Calculated properties

La4Fe2AlGaC2 (I4/mmm)
functional: vdW-DF-C09
total magnetic moment per atom: 0.1 Bohr magnetons per atom

CoNi2Cu (P4/mmm), (110) surface, 7.0 Å film
functional: r²SCAN
total magnetic moment per atom: 0.8 Bohr magnetons per atom

CrIr2Rh (010) surface (Ama2), 9.3 Å thick layer
functional: GGA-PBEsol
total magnetic moment per atom: 0.2 Bohr magnetons per atom

AlCrGaInO6 (R3)
functional: OFR2
total magnetic moment per atom: 0.3 Bohr magnetons per atom

BaFe2H6 (P6/mmm), (10-11) surface, 9.2 Å film
functional: r²SCAN
total magnetic moment per atom: 0.6 Bohr magnetons per atom

Co5Hf4Y (P4/mmm)
functional: r²SCAN
total magnetic moment per atom: 0.4 Bohr magnetons per atom

YTi2Ga2 (I4/mmm)
functional: DFT-LDA
total magnetic moment per atom: 0.2 Bohr magnetons per atom

Al6Co2Ni3Pt (100) surface (P2/m), 18.3 Å thick layer
functional: r²SCAN
total magnetic moment per atom: 0.2 Bohr magnetons per atom

F6ReZn (11-20) surface (R-3), 5.2 Å thick layer
functional: r²SCAN
total magnetic moment per atom: 0.4 Bohr magnetons per atom

CeScSi (I4/mmm)
functional: r²SCAN
remark: doubtful: the cell isn't fully relaxed
total magnetic moment per atom: 0.7 Bohr magnetons per atom

GaMn2Mo (110) surface (P4/mmm), 4.2 Å thick layer
functional: TM
remark: doubtful
total magnetic moment per atom: 1.2 Bohr magnetons per atom

Mn3NaO6 (010) surface (C2/m), 16.9 Å thick layer
functional: SOGGA
total magnetic moment per atom: 0.9 Bohr magnetons per atom

Ni3Pd2 (10-11) surface (R-3m), 6.8 Å thick layer
functional: vdW-DF2
total magnetic moment per atom: 0.5 Bohr magnetons per atom

Au4MnY (P4/mmm)
functional: r²SCAN
total magnetic moment per atom: 0.7 Bohr magnetons per atom

Mg2V3O8 (C2/m), (100) surface, 4.9 Å film
functional: r²SCAN
total magnetic moment per atom: 0.2 Bohr magnetons per atom

NaLiMnIBr3 (P1)
functional: r²SCAN
total magnetic moment per atom: 0.7 Bohr magnetons per atom

CoMnSiV (110) surface (F-43m), 5.9 Å thick layer
functional: r²SCAN
remark: doubtful
total magnetic moment per atom: 0.4 Bohr magnetons per atom

Se8VZr3 (R-3m), isolated sheet, 1 monolayer
functional: rVV10
total magnetic moment per atom: 0.1 Bohr magnetons per atom

Cr2As (P4/nmm), (001) surface, 12.4 Å film
functional: r²SCAN
total magnetic moment per atom: 1.8 Bohr magnetons per atom

AgO6V2 (P-1)
functional: r²SCAN
total magnetic moment per atom: 0.1 Bohr magnetons per atom

CuGd3O6 (P-1)
functional: r²SCAN
total magnetic moment per atom: 2.1 Bohr magnetons per atom

Mn2AsSb (P-6m2)
functional: v2-sregTM
total magnetic moment per atom: 1.7 Bohr magnetons per atom

FeCoPt2 (I4/mmm), (100) surface, 9.4 Å film
functional: BEEF-vdW
total magnetic moment per atom: 1.4 Bohr magnetons per atom

Ni2Pt7 (P-31m)
functional: GGA-PBEsol
total magnetic moment per atom: 0.4 Bohr magnetons per atom

Fe4PdPt3 (P-1)
functional: HSE
total magnetic moment per atom: 1.9 Bohr magnetons per atom

GdPd2Si (100) surface (Pnma), 7.3 Å thick layer
functional: HSE
total magnetic moment per atom: 1.9 Bohr magnetons per atom

CeGe2Ir2 (100) surface (P4/nmm), 8.4 Å thick layer
functional: r²SCAN
total magnetic moment per atom: 0.1 Bohr magnetons per atom

FeCu8 (I4/mmm), (001) surface, 5.3 Å film
functional: HSE
remark: not the ground state
total magnetic moment per atom: 0.4 Bohr magnetons per atom

Co3Fe5NiPd (110) surface (P4mm), 7.6 Å thick layer
functional: HISS
total magnetic moment per atom: 2.3 Bohr magnetons per atom

MgS8V4 (001) surface (F-43m), 4.9 Å thick layer
functional: GGA-PBEsol
total magnetic moment per atom: 0.5 Bohr magnetons per atom

orthorhombic CuGeO3
functional: HSE12
remark: not the ground state
total magnetic moment per atom: 0.2 Bohr magnetons per atom

Co5Cr2Ir (I4/mmm)
functional: r²SCAN
remark: doubtful: the cells may be in different spin or electronic states, so their differences needn't come from the stated change
total magnetic moment per atom: 1.5 Bohr magnetons per atom